Calculated properties

Sc3RuIn3Sn2 in P-62m, No. 189
functional: r2SCAN meta-GGA
unscreened intraband plasma energy: 2.07 eV
smallest principal value of unscreened ħω_p: 2.02 eV
lowest plasmon energy: 13.51 eV
α_s (opaque sample): 49 %
visible light transmission (VLT) through a 10 nm film: 18 %
hyperbolic bandwidth: 0.00 eV